fluorinated α-Al2O3(1-102), with 8.2 terminal F and 8.2 bridging F per nm², etch step *AlF + *O + HF(g) + HF(g) → *AlF-F + *O-H + HF(g), where F is shared with Al (HF splitting its H-F bond over AlF and O, with a second HF as the proton's relay), at a site with one Al that starts bonded to O at 1.83, O at 1.85, O at 1.88, O at 1.94, O at 2.00 and F at 1.93 Å, 1.22 nm² cell by HSE06-D3(BJ)//r2SCAN+rVV10 (remark: not checked against measurements; a barrierless path may exist; a higher saddle may lie on the way; other bonds change too; the barrier may be largely the molecule's release from another site; the product isn't quite the equation's; the saddle covers only a later part of the step; the saddle covers only part of the step; the surface is metastable, as it has a lower form) → reverse barrier from the adsorbed products 2.40 eV
clean tantalum (110) surface, reaction NMe2* → MeN=CH2* + H* (ligand's decomposition on a metal; following HNMe2 → NMe2* + H), cell cross-section 1.23 nm² parallel to the surface by RPBE//r2SCAN+rVV10 (remark: other bonds change too; the saddle may be that of another motion; the starting surface has a lower form) → reverse activation barrier Ea(rev) 2.55 eV
Al₂O₃/Al₀.₂₅Ga₀.₇₅N(0001) interface with a nearby nitrogen vacancy, 4.0 Å into the Al0.25Ga0.75N from interface 1, the Ga face, (0001), of Al0.25Ga0.75N against Al2O3, total charge +1, reaction: the N vacancy + H2 → 2 H on its cations by r2SCAN meta-GGA (remark: one path at one site in one model; the H2 is bound to the site; a doubtful saddle; no saddle lies above both ends; not checked against measurements) → backward barrier 1.85 eV
an O vacancy near the interface of amorphous HfO2 on amorphous SiO2 (model 2), 1.0 Å into the amorphous HfO2 from interface 1, total charge +2, reaction: H in the O vacancy + H on a nearby anion → the vacancy + H2 by HSE06 hybrid DFT (remark: one path at one site in one model; not checked against measurements) → backward barrier 0.16 eV